{"formula": "diamond (C)", "case": "F_i center, charge state +1", "xc": "PBEsol (partly with r2SCAN force constants) + T-matrix", "remark": "not checked against measurements; from a small supercell, whose images affect the defect strongly; rough, as an atom is too loosely held to be harmonic", "resonant phonon-scattering frequency [THz]": 2.4}
{"formula": "stack of α-In2Se3-type In2S3 (fourfold side down), α-In2Se3-type In2S3 (fourfold side up) and α-In2Se3-type In2S3 (fourfold side up) (bottom to top) in AbBcA BaCcB CbAaC stacking", "case": "stacking listed bottom to top, anions in uppercase", "xc": "r2SCAN+rVV10", "remark": "not checked against measurements; rough, as the gap is nearly or fully closed", "mean electrostatic potential at layer 2's atoms minus layer 1's (from the bottom) [mV]": -37.0, "electron transfer upward from layer 1 to layer 2 [×10¹² cm⁻²]": 0.71, "mean electrostatic potential at layer 3's atoms minus layer 2's (from the bottom) [mV]": 1492.3, "electron transfer upward from layer 2 to layer 3 [×10¹² cm⁻²]": 3.51}